First-principles data

OH-terminated amorphous SiO2 (4.1 OH nm⁻²), band of the symmetric C-H stretch of CH3 bonded to Si (3 modes per cell) at the reacting site after the step O-H* + SiMe3Cl → O-SiMe3* + HCl, 1.5 nm² cell; PBEsol (remark: such values missed their lab check in r2SCAN+rVV10; one small patch, and a learned potential made the glass; the product may have lower forms); intensity-weighted mean harmonic frequency: 2926 cm⁻¹
clean Si(001)-2×1, band of the Si-Si stretch of SiH2 bonded to C and Si (mixed with the motion of the slab's own bonds; one mode per cell) at the reacting site after the step SiH3CH3(g) → SiH2CH3* + H* (at the two atoms of one dimer (bare Si and bare Si)), 2.4 nm² cell; PBEsol (remark: the product may have lower forms); ν̃_harm: 451 cm⁻¹